Simulation summary

## (101) surface of α-cristobalite SiO2 with 4.9 Q³ silanols/nm², band of the O-H stretch of OH bonded to Hf (the highest in wavenumber of 3 such; one mode per cell) at the reacting site before the step Hf-O-H* + Ti(OMe)4 → Hf-O-Ti(OMe)3* + MeOH (earlier: HfCl4 binds at O-H and loses Cl as HCl, then H2O replaces the grafted group's Cl with OH, releasing HCl (three times)), 1.6 nm² cell
PBEsol results
remark: not checked against measurements
integrated IR absorption intensity per cell, polarised along the surface normal: 110 km/mol